slab model of the monoclinic HfO2 (010) surface (P21/c, free-standing, 7 cation layers), pristine surface / r²SCAN+rVV10 (remark: not checked against measurements) / surface excess stress parallel to the cell edge of length 5.09 Å (positive values indicate tension) 1.06 N/m / transverse surface stress (90° to the 5.09 Å cell axis, tensile > 0) 5.18 N/m / shear surface stress along the 5.09 Å cell edge (absolute value) 0.34 N/m